Calculated properties

compound, symmetry, system, method, remark, result
non-crystalline ZnSnO3, -, "one H2 molecule, guest in the most stable position of one cell, its centre 2.42 Å from the nearest atom of the empty glass, nearest guest–host pair H–O at 2.18 Å", r2SCAN on r2SCAN+rVV10 geometries, "not checked against measurements; a learned potential made the glass; for the intact gas, which may also react with the glass", "incorporation energy E_inc (free-gas reference, negative means bound) 0.25 eV"
zincblende gallium phosphide, F-43m, "Cd_Ga-Vac_P complex, charge +1, spin 1/2, about Cs symmetry, nucleus: Ga with 4 P at 2.36 to 2.39 Å, 3.68 Å from the atom with the most spin, mean of 2 alike, the lower in isotropic coupling's size of 2 such", PBEsol on HSE06 geometries, this charge is never the stable one, N↑ − N↓ in the atom's Voronoi cell 0.007 electrons
osmium, P6_3/mmc, substitutional Al solute on the Os site at the (0001) deformation fault (I2), DFT-r2SCAN, not checked against measurements; the reference site may not be converged, "E_seg at the site nearest the fault plane, negative for binding -0.514 eV"
"AlEt3 adsorbed on hydroxylated wurtzite ZnO(0001), with 5.6 bridging OH per nm²", -, "coverage 0.92 per nm², reacted: split into AlC4H10 (on O) and C2H5 (on Zn), 1 Al-C bond opened", rev-vdW-DF2//r2SCAN+rVV10, "not checked against measurements; the slab has an unscreened polarization field; counts from the monomer, though the vapour can be largely dimers; other products may be lower", energy change on reactive adsorption of the gas-phase molecule (negative if exothermic) -3.17 eV
"1.4×10²¹ cm⁻³ Se-doped GaAlAs2 (P-4m2 host, As-site dopant fraction 6.25%)", -, "ordered alloy, periodic dopants in charge state q = 0, undoped lattice parameters from r2SCAN, w/o SOC", DFT-r2SCAN, not checked against measurements, number of conduction-band electrons per donor 1
bare anatase TiO2(101), -, "Cl atom (bonded to Si; one of 5 alike) of intact adsorbed Si2Cl6, coverage 0.86 per nm²", r2SCAN+rVV10, "at best metastable, as a reacted form is lower", Cl–Si bond length 2.03 angstrom; z − z(top heavy atom of the adsorbate-free surface) 2.8 angstrom
molybdenum disilicide, I4/mmm, interstitial gallium (Ga_i) diffusion, RPBE on r2SCAN geometries, not checked against measurements, activation energy for migration within the (001) plane 0.49 eV; migration energy for three-dimensional diffusion 2.69 eV
hydrogen interstitial close to the amorphous HfO2/amorphous In2O3 interface, -, "distance to interface 1 = 3.4 Å, in a-HfO2, CN(O) = 1 at q = +1, CN(Hf) = 2 at q = -1", DFT-HSE06, one site in one model; one charge is only metastable; not converged with the cell's size; its depth differs with its charge; this method missed its lab check; includes rebonding, ΔQ (+1/-1) 27.9 amu^½ Å
SiO2, P42/mnm, "cleavage on the (100) plane, rutile-type structure, cut between atomic planes 0.47 Å apart, with O outermost on both sides", DFT-r2SCAN, -, surface broken bond density Db 17.9 per nm²; longitudinal modulus along the plane normal 448 GPa
product complex (PC) of the gas-phase protolysis reaction PtF6 + (CH3)2NNH2 → Pt(CH3N(CH3)NH)F5 + HF, -, spin triplet, PBE0-D3(BJ)//ωB97X-D3(BJ), not checked against measurements; strong spin-orbit coupling is left out, relative enthalpy at 298 K (vs. separated reactants) -385.7 kJ mol⁻¹
ordered Hf0.5Zr0.5O2, Pc, "Mg_Hf-Si_Hf complex, polar orthorhombic phase, Hf and Zr in alternate (001) planes, charge -2, C1 symmetry, local vibrational mode: the 3rd highest of 3, mostly of atoms other than the defect's Si", PBEsol at r2SCAN's lattice, "its lab check passed, but had no case like this", harmonic vibrational frequency 814 cm-1
amorphous indium zinc oxide with an atomic In:Zn ratio of 1:5, -, "H atom (neighbours In at 1.78 Å (which has 5 O); nearest O at 2.61 and 2.73 Å) at interstitial H (charge -1; as H on metal; nearest metals In at 1.8 Å, Zn at 2.7 Å, In at 2.8 Å, Zn at 2.9 Å and Zn at 2.9 Å)", HSE06 on r2SCAN geometries, "such values missed their lab check, which had only other elements; a learned potential made the glass; usually not the lowest form at this charge; includes a lasting rearrangement of the glass", ²H quadrupole coupling C_Q (eQV_zz/h) 0.047 MHz; quadrupolar asymmetry parameter ηQ 0.05
amorphous In-Ga-Zn oxide (In:Ga:Zn = 1:3:6), -, "O atom (bonded to 1 Ga and 3 Zn; 3.05 Å from the defect) at interstitial H (charge +1; as a hydroxyl; nearest metals Zn at 2.3 Å, Zn at 2.4 Å, Zn at 2.5 Å, Ga at 2.8 Å and Zn at 2.8 Å)", DFT-r2SCAN, "not checked against measurements; a learned potential made the glass; without the cell's charged background, about 0.2 eV higher per unit of positive charge; with the core hole its sign may differ", "O 1s binding energy shift without final-state effects, relative to the O average in the defect-free film -0.06 eV; ΔEB(O 1s, initial state) with respect to the same site in the defect-free cell 0.38 eV"
Ge on Si's site near the interface of nitrided SiO2 on the polar faces of 4H-SiC, -, "Si-face 4H-SiC(0001)/nitrided SiO2 interface 1, 3.2 Å on the 4H-SiC side", TASK, one site in one model; shallow levels aren't counted, thermodynamically stable charge state over the entire 4H-SiC band gap 0.00 e
gaseous Ti(NHMe)(NMe2)3, -, name: tris(dimethylamido)(methylamido)titanium, binary-encounter-Bethe (BEB) theory on Hartree-Fock orbitals with an ωB97M-V threshold, not checked against measurements, total electron ionization cross section at 50 eV 29.9 Å²; total electron ionization cross section at 70 eV 32.0 Å²; total electron ionization cross section at 100 eV 31.4 Å²; total electron ionization cross section at 200 eV 25.2 Å²; total electron ionization cross section at 500 eV 14.9 Å²; total electron ionization cross section at 1000 eV 9.04 Å²
SnO2 (P42/mnm) with I on 1.04% of the O sites (5.7×10²⁰ cm⁻³), -, "periodic array of neutral dopants, at the undoped r2SCAN lattice, site symmetry m, no spin-orbit coupling", TASK on r2SCAN geometries, "the same calculation in HSE06 missed its lab check; another form is close in energy, and other methods may prefer it", "band-filling shift of the absorption edge for as many electrons in the rigid bands of the dopant-free host 0.956 eV; electron optical mass (pristine host, rigid-band model, same carrier concentration) 0.358 mₑ; unscreened plasma energy Ep for an equal density of conduction electrons in the frozen band structure of the undoped crystal 1.49 eV"
"thermal ALD of CoSi on Co/Si-terminated CoSi(100) from CoH(PF3)4, then Si3H8", -, "doses: 10 Pa for 2 s then 100 Pa for 10 s, with 5 s purges", a mean-field microkinetic model on optB88-vdW//rev-vdW-DF2 (worse than guessing on published processes), "this model missed its lab check; growth from the precursor alone may be false; no growth of CoSi, with solid SiP favoured; that may be false, as this functional puts deposition too far uphill", net Co atom uptake per ALD cycle at 100 °C 0.00 atoms/nm²; net Si atom uptake per ALD cycle at 100 °C 0.00 atoms/nm²; net Co atom uptake per ALD cycle at 200 °C 0.00 atoms/nm²; net Si atom uptake per ALD cycle at 200 °C 0.0069 atoms/nm²
beta-Si3N4, P63/m, "O on N's site next to a vacancy of N, on the N site with 3 Si neighbours at a mean 1.73 Å and the N site with 3 Si neighbours at a mean 1.74 Å, net spin 0 μB at charge 0 and 1 μB at charge -1, in a metastable form at charge 0", DFT-HSE06, "such barriers missed their lab check, and real ones can be far lower", "Marcus electron-capture barrier, q = 0 0.40 eV; hole capture barrier Eb (classical, CCD, initial charge state q = -1) 2.28 eV; non-radiative hole-capture barrier by Marcus theory, starting from charge state -1 1.06 eV"
amorphous indium gallium oxide with an atomic In:Ga ratio of 2:1, -, "In atom (bonded to 6 O; 3.12 Å from the defect) at an O vacancy holding two H (charge +2; as one H on metal and a hydroxyl; the missing O was bonded to 2 In and 2 Ga; nearest metals Ga at 1.8 Å, Ga at 1.9 Å, In at 2.7 Å, In at 3.2 Å and Ga at 3.5 Å)", HSE06 on r2SCAN geometries, "such values missed their lab check, which had only other elements; a learned potential made the glass; includes a lasting rearrangement of the glass", ¹¹⁵In NMR quadrupolar coupling parameter C_Q -338 MHz
rock salt AlN with Sr on 8.33% of the cation sites and Zr on 8.33% of the cation sites, -, "stress-free, one quasi-random Al40Sr4Zr4N48 cell", DFT-PBEsol, the same calculation in HSE06 missed its lab check, theoretical E_gap (counting any defect levels) 2.02 eV
copper, Fm-3m, "ordered alloy with Al substituting for 1 of 16 Cu atoms, charge-neutral Cu15Al supercell (Im-3m)", DFT-r2SCAN, good to about 1 Å³, volume change per Al atom relative to the pure host 2.6 Å³
rocksalt lead selenide, Fm-3m, Ge_Se center, r2SCAN+rVV10, this charge state isn't settled, Bader charge of the Ge atom in charge state +4 0.50 e; Bader charge of the Ge atom in charge state -2 -0.85 e
"SiH3SiH2 on PF3-covered, Si-terminated NiSi2(111) (PF3 coverage 1.7 nm⁻²)", -, in-plane cell area 1.15 nm², rev-vdW-DF2, an adsorbed state may be short-lived, adsorbate net charge from Bader charge analysis 0.04 e; Δφ on adsorption 0.07 eV; highest harmonic vibrational frequency of the adsorbate 2141 cm-1
a-HfO2/a-In3GaZn2O8 stack, -, O atom (bonded to 2 Al at 1.78 to 1.82 Å and 1 Zn at 1.88 Å; bonded to the added Al; 1.2 Å into the amorphous HfO2 from the interface) at an O vacancy with 2 Al in place of 2 Hf beside it (charge 0; 1.1 Å into the amorphous HfO2 from the interface) in a stack, PBEsol ΔSCF on HSE06 geometries, atoms' shifts narrowly missed their lab check; one small model of the interface; includes a wider rearrangement of the stack; atoms move off their sites, O 1s core-level shift (CLS) referenced to the same atom in the defect-free cell -0.15 eV; initial-state component of the O 1s CLS vs. the same atom in the defect-free cell -0.74 eV; final-state relaxation contribution to the O 1s BE shift vs. the same atom with no defect 0.59 eV